Simulation summary

We ran the study of adsorption in BEEF-vdW (on RPBE's structures) on the (0001) surface of Ni6Ag3Zn2In13 [P3m1] (slab: large) and found that its BEEF-vdW ensemble spread of the C* binding energy is 0.32 eV, its Bayesian error estimate for the CH3 adsorption energy (BEEF-vdW) is 0.15 eV and its BEEF-vdW ensemble uncertainty in the adsorption energy difference between C and CH3 is 0.28 eV.